Computed values

compound; symmetry; system; functional; remark; result
InScSn2; No. 225; -; PET-OMAD-S (machine-learned potential); without LO-TO splitting; ω_max(Γ) 102 cm-1
H2TaNbO6; No. 146; -; LDA; -; computed VBM–CBM gap 2.6 eV
SnPt2Si; No. 31; +1% (001) biaxial strain; r2SCAN; -; "density of states within about 0.2 eV of the Fermi energy 0.276 states/eV per atom; average of the two in-plane principal stresses (tension taken as positive) 2.112 GPa"
alpha-lithium antimonide; -; -; PBEsol; -; "stiffness matrix element C33 75.13 GPa; stiffness matrix element C44 16.14 GPa; Hill-averaged Poisson ratio 0.158; longitudinal acoustic velocity (polycrystalline average) 4.458 km s⁻¹; transverse acoustic velocity vT in polycrystalline form 2.843 km s⁻¹; Debye temperature from elastic constants 345.6 K"